{"compound": "fourth intermediate in the aqueous cleavage of the B-N bond of B(NH2)2-NHB(NH2)2 (a cluster model of boron nitride) by water (helped by H3PO4)", "system": "3 further explicit waters, etchant at 1 mol/L, associative path; at this point: adduct", "method": "ωB97M-V/SMD//B3LYP-D4", "Wiberg bond order (WBO) of the boron–nitrogen bond to the leaving group": 0.66, "IAO-derived charge of the boron center [e]": 0.79, "IAO charge on the leaving N [e]": -0.72, "B-O Wiberg bond order (new bond)": 0.88}